## CdSb4Te7 (space group P-3m1)
HSE06 results
calculated E_gap: 0.5 eV